[DFT (r2SCAN)] excess oxygen atom in a-WSi₂, in one cell, at the most stable site, with nearby atoms Si 1.68, Si 1.71, W 2.29 Å away (remark: a learned potential made the glass): lowest of the three normal-mode frequencies of oxygen in a rigid host = 256 cm^-1, O vibrational frequency (host atoms fixed, middle of three modes) = 417 cm^-1, vibration frequency of the stiffest of the three oxygen modes in a static host = 768 cm^-1
[rev-vdW-DF2] the transition state for diffusion of O into the Si-terminated Mo3Si(110) surface, the most weakly bound atom of an adsorbed layer of 10.3 O atoms/nm² (7 per cell), with the others left on the surface, between its most stable site up to 2.15 Å deep and that 2.15 to 4.3 Å deep: frozen-host vibration frequency of the oxygen atom for the softer of its two modes transverse to the path = 598 cm^-1, higher frequency of the two O modes orthogonal to the reaction coordinate in a rigid host = 652 cm^-1